According to HSE06 (relaxed in HSE06), interstitial H in amorphous In-Sb oxide (In:Sb = 5:1) (remark: a learned potential made the glass; not checked against measurements; in r2SCAN it would probably ionise first at some sites) has a standard deviation over sites of the lowest single-hop migration barrier for H moving between metal atoms, charge state -1 of 0.19 eV.

According to r2SCAN, diffusion of the pair of substitutional Si and a vacancy on Ni sites along the Σ5 (210)[001] symmetric tilt grain boundary in CsCl-type NiAl (remark: not checked against measurements; the defect's lowest form includes an antisite, and might come apart; a path might leave an antisite behind; a lower path may exist) has a migration barrier along [001] of 1.48 eV, a migration barrier along [1-20] of 2.69 eV, a lowest activation energy for migration along the boundary minus that in the bulk of -1.02 eV and a migration barrier in the easiest direction minus the bulk's, plus the segregation energy of -2.46 eV.